Simulation summary

Crystal & Symmetry & Case & Theory & Nearest-neighbor distance of Nb in bulk, q = 0 [Å] & q_Löwdin(Nb), bulk, defect charge 0 [e] & Hirshfeld magnetic moment of Nb in the bulk in charge state 0 [Bohr magnetons] & V_rel in bulk (charge state 0) [Å³] \\
\hline
cubic Si & Fd3̄m & Nb on Si's site at the perfect screw dislocation, Burgers vector 1/2⟨110⟩, line along ⟨110⟩, core structure: glide set, reconstructed with a double period, one defect per 15.4 Å of line & DFT-r2SCAN & 2.51 & 0.60 & 0.73 & 10.0 \\